Calculated properties

[DFT (LDA)] CdCl2-type CoCl2, isolated sheet, number of layers: 3: largest local magnetic moment (spin contribution) = 2.406 Bohr magnetons
[DFT-PBEsol] NiFe, (110) slab, thickness ≈ 9 Å, indexed as {100} in the underlying cubic cell, Ru substituted for the outermost Fe: largest local magnetic moment (spin contribution) = 2.792 Bohr magnetons